DFT results

## (100) φ-AgIn2 surface (#140), top layer In, then Ag
r²SCAN results
workfunction: 4.12 eV

## VAu4 intermetallic (#87), (101) facet, top layer Au, then Au and V
r²SCAN results
workfunction: 4.86 eV